Computed values

Crystal; Case; Theory; Remark; Result
clean Ir(111) surface; "band of the twist of NH2 bonded to two Ir (the higher in wavenumber of 2 such; one mode per cell) at the reacting site after the step N2H4 → NH2* + NH2* (N2H4 dissociates at its N-N bond), cell area 1.0 nm²"; rev-vdW-DF2; "such values missed their lab check in r2SCAN+rVV10; the product may have lower forms"; harmonic vibrational frequency 793 cm-1
ScF3(100) slab at its fivefold-coordinated site; reaction Sc(acnac)2* + F* + Hacnac(g) → Sc(acnac)3* + HF(g) (acnac = 4-iminopent-2-en-2-olate) at a top Sc atom (originally bonded to 5 F), 1.62 nm² surface cell; r2SCAN+rVV10; "not checked against measurements; a state may be metastable; crowded by its periodic images; includes a rearrangement of the surface"; ligand-uptake reaction energy 0.65 eV